rhombohedral La1 Rb1 Se2 in R-3m by HSE06 -> calculated smallest direct gap 3.426 eV
rhombohedral Al3 As1 In5 P7 in R3m, neutral In vacancy (V_In) (site 2 of 5), 64-atom host supercell by HSE06 (remark: doubtful: the moment doesn't fit the electron count, so bands are partly filled on this k-mesh) -> calculated widest gap in the density of states around E_F 0.621 eV, calculated occupied-unoccupied gap 0.000 eV, total magnetic moment per cell 2.321 Bohr magnetons, highest spin moment of any atom 0.487 Bohr magnetons
cubic Mg1 Rh4 Se8 in F-43m, (001) slab, t_film = 10.4 Å by r2SCAN+SOC -> density of states N(E) averaged over approximately E_F ± 0.2 eV 0.551 states/eV per atom
tetragonal Al4 As1 Sb3 in I-42m by LDA -> calculated widest gap in the density of states around E_F 0.993 eV, calculated occupied-unoccupied gap 0.993 eV
rhombohedral Al9 Ca1 Sr2 in R-3m by WC -> density of states N(E) averaged over approximately E_F ± 0.4 eV 0.413 states/eV per atom
tetragonal Ag1 Cr1 Pd14 in P4/mmm, neutral Pd vacancy (V_Pd) (site 1 of 5), 32-atom host supercell by PBEsol (remark: doubtful) -> total magnetic moment per cell 4.685 Bohr magnetons
tetragonal Au2 Ga1 Sr1 Zn1 in I-4m2, neutral antisite Ga on the Au sublattice (Ga_Au), 25 atoms per supercell, pure elements as reference by r2SCAN -> formation energy E_f 0.27 eV
orthorhombic B1 F1 N2 Sr2 in Pnma, S dopant on a N site (S_N) (6-fold site), sublattice concentration 1/16 by PBEsol -> total magnetic moment per cell 1 Bohr magnetons, highest spin moment of any atom 0.085 Bohr magnetons
cubic Ag1 Pd1 Sc2 in Fm-3m, (110) slab, t_film = 7.0 Å by rev-vdW-DF2 -> E_vac − E_F 3.70 eV
triclinic Bi1 Sb5 Se6 Te3 in P1, neutral Te vacancy (V_Te) (next to 1 Bi and 5 Sb), 30-atom host supercell by r2SCAN+D3(BJ) -> calculated widest gap in the density of states around E_F 0.631 eV, calculated occupied-unoccupied gap 0.631 eV
monoclinic S8 Ti1 V1 Zr2 in P2/m, Se dopant on a S site (Se_S) (site 4 of 4), sublattice concentration 1/16 by HSE06+D3(BJ) -> density of states N(E) averaged over approximately E_F ± 0.4 eV 0.021 states/eV per atom, spin polarisation near the Fermi level 55.42 %, total magnetic moment per cell 2 Bohr magnetons, highest spin moment of any atom 1.759 Bohr magnetons
Pb5S2Se3 in C2/m by PBEsol -> a 7.366 Å, unit-cell edge length b 4.261 Å, c lattice constant 17.57 Å
tetragonal Ba1 P2 Rh1 Ru1 in I-4m2 by HSEsol -> calculated E_gap 0.00 eV
SmSF in P4/nmm, (100) surface, 3.9 Å film by r2SCAN -> highest spin moment of any atom 5.073 Bohr magnetons
alpha-PbO2-type germanium dioxide by MACE-MPA-0 (machine-learned potential) -> polycrystalline shear modulus in the Voigt-Reuss-Hill approximation 123.1 GPa, VRH-averaged elastic modulus E 309.4 GPa, Poisson's ratio (Voigt–Reuss–Hill average) 0.257, longitudinal sound velocity v_l (polycrystalline) 7.879 km/s, transverse acoustic velocity v_T in polycrystalline form 4.507 km/s, θ_D from the mean sound velocity 702.5 K; vs measured: GeO2 (amorphous): longitudinal speed of sound 3.61 km/s (290 K), Debye temperature 307 K (from elastic constants, sound velocities); GeO2 (amorphous, glass): Young's modulus 43.3 GPa; GeO2 (amorphous, vitreous): Poisson's ratio 0.197 (298 K); GeO2 (rutile structure, P42/mnm): shear modulus 150.8 GPa (298 K, isotropic average); GeO2 (rutile, P42/mnm): transverse speed of sound 4.9 km/s (298 K)
orthorhombic B1 Cu1 Sc1 in Cmcm by PBEsol -> θ_D from the mean sound velocity 595.9 K
tetragonal Ba2 F6 Mg1 in I4/mmm, (100) slab, t_film = 8.0 Å by PBEsol -> electron affinity 1.26 eV
TiMo4S8Se2, neutral S vacancy (site 2 of 8) in a sheet, 30-atom cell, from the pure elements by r2SCAN -> formation energy E_f 2.81 eV
tetragonal In8 Mg1 in I4/mmm by HSE06 -> E_form -0.02 eV atom⁻¹
tetragonal C4 Nb1 Ta2 Ti1 in P4/mmm, neutral antisite Nb on the Ti sublattice (Nb_Ti), 32-atom host supercell by HSE03 -> density of states N(E) averaged over approximately E_F ± 0.4 eV 0.281 states/eV per atom
cubic Ga1 Ni1 Pt1 Rh1 in F-43m, (110) slab, t_film = 4.2 Å by PBEsol+DMFT -> largest local d moment surviving at long times in the paramagnet 0.630 Bohr magnetons, max. instantaneous d moment 1.204 Bohr magnetons, quasiparticle mass renormalization 2.059
trigonal Pd1 Pt2 Sn6 in P-3m1, (10-10) slab, t_film = 3.9 Å by HSE06 -> density of states N(E) averaged over approximately E_F ± 0.2 eV 0.329 states/eV per atom
monoclinic S3 Sn1 Sr2 in C2/c by PBEsol -> B_0 50 GPa
orthorhombic As1 Ga8 P7 in Fmm2, Cd dopant on a Ga site (Cd_Ga) (site 4 of 4), sublattice concentration 1/24 by r2SCAN -> a 7.773 Å, unit-cell edge length b 15.50 Å, c lattice constant 11.00 Å, average distance from the dopant site to its 4 nearest neighbors 2.507 Å, per-atom volume change ΔV/V_0 0.841 %